Mn2Al4Si5O18 (space group Cccm) by r2SCAN+U -> vib. free energy (50 K) 94 meV per atom, vib. free energy (100 K) 92 meV per atom, vib. free energy (200 K) 86 meV per atom, vib. free energy (298 K) 73 meV per atom, vib. free energy (600 K) 4 meV per atom, vib. free energy (1000 K) -139 meV per atom
Ba5SrS6 (space group C2/m) by r2SCAN+rVV10 -> vib. free energy (50 K) 25 meV per atom, vib. free energy (100 K) 20 meV per atom, vib. free energy (200 K) -3 meV per atom, vib. free energy (298 K) -38 meV per atom, vib. free energy (600 K) -187 meV per atom, vib. free energy (1000 K) -445 meV per atom
CaMgIn4S8 (space group R3m) by DFT (r2SCAN) -> vib. free energy (50 K) 36 meV per atom, vib. free energy (100 K) 32 meV per atom, vib. free energy (200 K) 14 meV per atom, vib. free energy (298 K) -14 meV per atom, vib. free energy (600 K) -141 meV per atom, vib. free energy (1000 K) -370 meV per atom
C16H6O10Ti2 (space group I4_122) by r2SCAN+rVV10 -> vib. free energy (50 K) 165 meV per atom, vib. free energy (100 K) 164 meV per atom, vib. free energy (200 K) 159 meV per atom, vib. free energy (298 K) 149 meV per atom, vib. free energy (600 K) 98 meV per atom, vib. free energy (1000 K) -11 meV per atom
Sr9Cu2Zn4O14 (space group C2/m) by DFT (r2SCAN) -> vib. free energy (50 K) 48 meV per atom, vib. free energy (100 K) 45 meV per atom, vib. free energy (200 K) 32 meV per atom, vib. free energy (298 K) 9 meV per atom, vib. free energy (600 K) -100 meV per atom, vib. free energy (1000 K) -301 meV per atom
As2SeS2 (space group P21/c) by r2SCAN+rVV10 -> vib. free energy (50 K) 33 meV per atom, vib. free energy (100 K) 29 meV per atom, vib. free energy (200 K) 8 meV per atom, vib. free energy (298 K) -23 meV per atom, vib. free energy (600 K) -159 meV per atom, vib. free energy (1000 K) -399 meV per atom
CaH2P2O7 (space group C2/c) by DFT (r2SCAN) -> vib. free energy (50 K) 128 meV per atom, vib. free energy (100 K) 126 meV per atom, vib. free energy (200 K) 119 meV per atom, vib. free energy (298 K) 107 meV per atom, vib. free energy (600 K) 41 meV per atom, vib. free energy (1000 K) -93 meV per atom
MnWO4 (space group P2/c) by r2SCAN+U -> vib. free energy (50 K) 70 meV per atom, vib. free energy (100 K) 68 meV per atom, vib. free energy (200 K) 59 meV per atom, vib. free energy (298 K) 43 meV per atom, vib. free energy (600 K) -43 meV per atom, vib. free energy (1000 K) -211 meV per atom
In2Se5 (space group Cc) by r2SCAN+rVV10 -> vib. free energy (50 K) 23 meV per atom, vib. free energy (100 K) 16 meV per atom, vib. free energy (200 K) -11 meV per atom, vib. free energy (298 K) -50 meV per atom, vib. free energy (600 K) -211 meV per atom, vib. free energy (1000 K) -484 meV per atom
ordered Hg0.125Cd0.875Te (space group F-43m) by r2SCAN+rVV10 -> vib. free energy (50 K) 16 meV per atom, vib. free energy (100 K) 7 meV per atom, vib. free energy (200 K) -26 meV per atom, vib. free energy (298 K) -71 meV per atom, vib. free energy (600 K) -253 meV per atom, vib. free energy (1000 K) -554 meV per atom
Na4GeO4 (space group P-1) by DFT (r2SCAN) -> vib. free energy (50 K) 57 meV per atom, vib. free energy (100 K) 55 meV per atom, vib. free energy (200 K) 45 meV per atom, vib. free energy (298 K) 26 meV per atom, vib. free energy (600 K) -71 meV per atom, vib. free energy (1000 K) -255 meV per atom
Nb5Ge3 (space group I4/mcm) by DFT (r2SCAN) -> vib. free energy (50 K) 36 meV per atom, vib. free energy (100 K) 33 meV per atom, vib. free energy (200 K) 18 meV per atom, vib. free energy (298 K) -7 meV per atom, vib. free energy (600 K) -127 meV per atom, vib. free energy (1000 K) -345 meV per atom
Gd3Bi5O12 (space group I-43m) by DFT (r2SCAN) -> vib. free energy (50 K) 51 meV per atom, vib. free energy (100 K) 48 meV per atom, vib. free energy (200 K) 33 meV per atom, vib. free energy (298 K) 10 meV per atom, vib. free energy (600 K) -101 meV per atom, vib. free energy (1000 K) -304 meV per atom
NaNd(SO4)2 (space group P-1) by DFT (r2SCAN) -> vib. free energy (50 K) 89 meV per atom, vib. free energy (100 K) 87 meV per atom, vib. free energy (200 K) 77 meV per atom, vib. free energy (298 K) 60 meV per atom, vib. free energy (600 K) -22 meV per atom, vib. free energy (1000 K) -183 meV per atom
SrTi(BO3)2 (space group R-3) by DFT (r2SCAN) -> vib. free energy (50 K) 96 meV per atom, vib. free energy (100 K) 95 meV per atom, vib. free energy (200 K) 87 meV per atom, vib. free energy (298 K) 74 meV per atom, vib. free energy (600 K) 1 meV per atom, vib. free energy (1000 K) -145 meV per atom
Ir2S3 (space group R-3c) by DFT (r2SCAN) -> vib. free energy (50 K) 51 meV per atom, vib. free energy (100 K) 50 meV per atom, vib. free energy (200 K) 39 meV per atom, vib. free energy (298 K) 19 meV per atom, vib. free energy (600 K) -80 meV per atom, vib. free energy (1000 K) -268 meV per atom
Sc3GaO6 (space group R-3) by DFT (r2SCAN) -> vib. free energy (50 K) 70 meV per atom, vib. free energy (100 K) 70 meV per atom, vib. free energy (200 K) 64 meV per atom, vib. free energy (298 K) 51 meV per atom, vib. free energy (600 K) -24 meV per atom, vib. free energy (1000 K) -179 meV per atom
CrSnF4 (space group C2/c) by r2SCAN+U -> vib. free energy (50 K) 43 meV per atom, vib. free energy (100 K) 40 meV per atom, vib. free energy (200 K) 24 meV per atom, vib. free energy (298 K) -1 meV per atom, vib. free energy (600 K) -118 meV per atom, vib. free energy (1000 K) -332 meV per atom
GaS (space group R3m) by r2SCAN+rVV10 -> vib. free energy (50 K) 41 meV per atom, vib. free energy (100 K) 38 meV per atom, vib. free energy (200 K) 23 meV per atom, vib. free energy (298 K) -2 meV per atom, vib. free energy (600 K) -118 meV per atom, vib. free energy (1000 K) -332 meV per atom
ThIrGa (space group P-62m) by DFT (r2SCAN) -> vib. free energy (50 K) 20 meV per atom, vib. free energy (100 K) 13 meV per atom, vib. free energy (200 K) -13 meV per atom, vib. free energy (298 K) -52 meV per atom, vib. free energy (600 K) -215 meV per atom, vib. free energy (1000 K) -491 meV per atom
La3MnFeS7 (space group P6_3) by DFT (r2SCAN) -> vib. free energy (50 K) 34 meV per atom, vib. free energy (100 K) 30 meV per atom, vib. free energy (200 K) 12 meV per atom, vib. free energy (298 K) -17 meV per atom, vib. free energy (600 K) -146 meV per atom, vib. free energy (1000 K) -378 meV per atom
ZnCl2 (space group I-42d) by r2SCAN+rVV10 -> vib. free energy (50 K) 31 meV per atom, vib. free energy (100 K) 26 meV per atom, vib. free energy (200 K) 4 meV per atom, vib. free energy (298 K) -28 meV per atom, vib. free energy (600 K) -170 meV per atom, vib. free energy (1000 K) -417 meV per atom
LaYIn2Se4 (space group P2/m) by r2SCAN+rVV10 -> vib. free energy (50 K) 17 meV per atom, vib. free energy (100 K) 9 meV per atom, vib. free energy (200 K) -21 meV per atom, vib. free energy (298 K) -63 meV per atom, vib. free energy (600 K) -238 meV per atom, vib. free energy (1000 K) -528 meV per atom
C15 CaPd2 (space group Fd-3m) by DFT (r2SCAN) -> vib. free energy (50 K) 25 meV per atom, vib. free energy (100 K) 20 meV per atom, vib. free energy (200 K) -3 meV per atom, vib. free energy (298 K) -37 meV per atom, vib. free energy (600 K) -184 meV per atom, vib. free energy (1000 K) -440 meV per atom